DFT results

1. monoclinic hafnium oxide, calcium atom occupying a hafnium lattice site, charge -2, atom: Hf with 7 O at 2.00 to 2.26 Å, 3.3 Å from the defect: PBEsol ΔSCF on r2SCAN geometries (remark: such values missed their lab check, which had only other elements; the frozen core may make Hf's shifts 10 to 20% too large) Hf 4f core-level shift relative to the perfect crystal -0.58 eV
2. monoclinic HfO2(001) slab supported on non-crystalline SiO2, added Hf atom (bonded to 5 O at 1.91 to 2.16 Å; 1.4 Å into the amorphous SiO2 from the interface) at interstitial Hf (charge +4; 1.4 Å into the amorphous SiO2 from the interface) in a stack: PBEsol ΔSCF on HSE06 geometries (remark: atoms' shifts narrowly missed their lab check; one small model of the interface; includes a wider rearrangement of the stack; atoms move off their sites; a final state kept from drawing electrons into an empty level; the frozen core made Hf's shifts 21% too large in test molecules; includes this model's interface dipole) Hf 4f binding energy shift with respect to the average peak position within the monoclinic HfO2 without the defect 1.79 eV, initial-state component of the Hf 4f CLS vs. the mean line in the interior of pristine m-HfO2 1.44 eV, final-state contribution to the Hf 4f core-level shift relative to the average line inside defect-free monoclinic HfO2 0.35 eV